ordered LiTa0.5Nb0.5O3 (space group R-3) | PBEsol | Debye temperature ΘD from the average sound velocity: 609.6 K
DyLuZn17 (space group R3m) | PET-OMat-S (machine-learned potential) | Debye temperature ΘD from the average sound velocity: 309.7 K
IrRhO4 (space group Cmmm) | MACE-MPA-0 (machine-learned potential) | Debye temperature ΘD from the average sound velocity: 429.2 K
Ti2ZrNbO8 (space group C222) | SevenNet-l3i5 (machine-learned potential) | Debye temperature ΘD from the average sound velocity: 385.8 K
TaNbWCo9 (space group R3m) | PET-OMat-S (machine-learned potential) | Debye temperature ΘD from the average sound velocity: 467.1 K
RbK2AuO (space group P4/mmm) | PW91 | Debye temperature ΘD from the average sound velocity: 173.8 K
zinc metasilicate (space group C2/m) | MACE-MPA-0+D3(BJ) (machine-learned potential) | Debye temperature ΘD from the average sound velocity: 505.3 K
Ru2PtNi (space group P3m1) | PBEsol | Debye temperature ΘD from the average sound velocity: 397.6 K